Computed values

- alpha-Zr (space group P63/mmc), +2.4% uniaxial strain along [11-20]: DFT-PBEsol (remark: doubtful) average Fermi velocity 2.903 10⁵ m/s
- RhAl (space group P3m1, #156): DFT-PBEsol (remark: doubtful) average Fermi velocity 4.603 10⁵ m/s
- InPd₂Au (space group P-3m1, #164): DFT-r2SCAN (remark: doubtful) average Fermi velocity 7.177 10⁵ m/s
- AgRu₃ (space group P4/mmm, #123): r2SCAN+SOC (remark: doubtful) average Fermi velocity 3.812 10⁵ m/s